Simulation summary

Formula	Symmetry	Case	Theory	Result
KBiSTe	R3m	-	DFT-LDA	electron effective mass 0.16 electron masses
Cu2NiZnTe4	I-42m	lithium substituting for copper (LiCu), 1 in 8	r2SCAN meta-GGA	lattice constant a 5.882 Å; lattice constant c 11.81 Å; mean distance from the doped site to its 4 nearest neighbours 2.680 Å; change in volume per atom 1.094 %